{"compound": "2H-MoSe2", "space_group": "P63/mmc", "system": "Gd on Mo's site", "method": "DD-RSH-CAM", "shortest Gd–Se separation, defect charge -3 [Å]": 2.72, "off-center displacement of Gd (charge state -3) [Å]": 0.01}